First-principles data

| compound | space group | case | functional | net magnetic moment [μB/atom] |
|---|---|---|---|---|
| FeAg5PdCu2 | Fmm2 | - | PBEsol | 0.36 |
| FeNi4Al | C2/m, monoclinic | (100) face, thickness t = 7.6 Å | HSE06 | 1.01 |
| Ru4FeIr4 | I4/mmm, tetragonal | (110) face, thickness t = 11.3 Å | PBEsol | 0.21 |
| IrCo2Ga | F-43m, cubic | (110) face, thickness t = 6.2 Å | vdW-DF | 0.93 |
| VTe2 | R3m, rhombohedral | - | r2SCAN+D3(BJ) | 0.34 |
| La2O3-type U2N3 | - | (10-11) face, thickness t = 8.3 Å | LDA | 0.54 |
| CoPt5 | Cmmm, orthorhombic | (100) face, thickness t = 7.7 Å | BEEF-vdW | 0.55 |
| MnFeCoNi | I-4m2, tetragonal | (100) face, thickness t = 6.9 Å | TASK | 2.37 |
| Fe2PtAl3 | P4/mmm, tetragonal | (110) face, thickness t = 8.2 Å | r²SCAN | 0.64 |
| Mn2Ga2Si | P-3m1, trigonal | - | vdW-DF-cx | 0.77 |
| MoCo2Ni | I-4m2 | (100) surface, 5.3 Å film | HSE06 | 1.06 |
| MnFe3Co2 | Cmmm, orthorhombic | (010) face, thickness t = 11.9 Å | vdW-DF-cx | 2.24 |